RbLi2H3 [P-3m1], Zn substituting for Li, 1 in 8 / GGA-PBE / substitution energy: 1.69 eV
β-BaZn2As2, Te atom occupying an As lattice site, 1 in every 10 substituted / PET-MAD-S 1.6 (machine-learned potential) / substitution energy: -0.02 eV
LaMg2Al3 [P6/mmm, hexagonal], Zn atom occupying a Mg lattice site, 1 in every 12 substituted / GGA-PBEsol / substitution energy: -0.29 eV
SrAg4AsSb [R3m, rhombohedral], Te atom occupying an As lattice site, 1 in every 4 substituted / PET-MAD-S 1.6 (machine-learned potential) / substitution energy: -0.43 eV
Hg3SeTe2 [I-4m2, tetragonal], I atom occupying a Se lattice site, 1 in every 5 substituted / GGA-PBEsol (remark: doubtful) / substitution energy: -0.21 eV
orthorhombic Co2Si, Ni atom occupying a Co lattice site (site 1 of 2), 1 in every 16 substituted / r²SCAN / substitution energy: -0.35 eV
GaAl5As6 [P3m1, trigonal], Si atom occupying a Ga lattice site, 1 in every 4 substituted / GGA-PBEsol / substitution energy: 1.24 eV
TaSiC2 [P3m1, trigonal], N atom occupying a C lattice site (next to 4 Ta), 1 in every 16 substituted / PET-MAD-S 1.6 (machine-learned potential) / substitution energy: -1.48 eV